Calculated properties

Sn2ZrSc3 in Cmmm, no. 65, 119Sn Mössbauer parameters; DFT-r2SCAN; isomer shift against CaSnO3 or SnO2 (Sn): 1.74 mm/s; quadrupole splitting (Sn): -0.43 mm/s; field gradient Vzz (Sn): 4.98 ×10²¹ V/m²; field gradient's asymmetry (Sn): 0.48
Pd4GaSn in Pnma, 119Sn Mössbauer spectrum; DFT-r2SCAN; isomer shift against CaSnO3 or SnO2 (Sn): 1.64 mm/s; quadrupole splitting (Sn): -1.15 mm/s; field gradient Vzz (Sn): 13.6 ×10²¹ V/m²; field gradient's asymmetry (Sn): 0.33